When SbEt3 adsorbed on hydroxylated α-Al2O3(0001), with 15.3 bridging OH per nm² (coverage 0.73 per nm², intact) is calculated with r²SCAN+rVV10, the closest-contact distance between adsorbate Sb and surface H atoms not bonded to each other is 2.77 angstrom and the maximum change in Sb–C bond length upon adsorption is -0.011 angstrom.